The reaction O-[C4H12NSi]* + TiCl4 → O-TiCl3* + [C4H12NSi]Cl at a full inhibitor layer of bis(dimethylamino)dimethylsilane (bound by SiMe2(NMe2)2 + H* → SiC4H12N* + C2H7N; 2.1 per nm²) on a-SiO2 with a surface OH coverage of 4.1 per nm² (slab cell with a surface area of 1.45 nm²) was studied in r2SCAN+rVV10 (remark: one patch of a glass that a learned potential made; the slab has a lower form), where its Bader charge of the reacting O atom at the transition state equals -1.62 e, its Bader charge of the reacting Si atom at the transition state equals 3.00 e, its Bader charge of the reacting Ti atom at the transition state equals 2.10 e and its Bader charge of the reacting Cl atom at the transition state equals -0.68 e.